Computed values

[the study of adsorption in HSE06 (starting from r2SCAN's structures)] (110) ordered Hf0.5Ti0.5Ru surface (P4/mmm, tetragonal): DFT-HSE06 adsorption energy of atomic hydrogen = -1.164 eV